Calculated properties

Q: What does DFT-r2SCAN give for In at the Si position in tetragonal FeSi2 (iron disilicide) (P4/mmm) (sublattice concentration 1/16)?
A: The N(E) within ~0.4 eV of E_F is 0.307 states/eV per atom.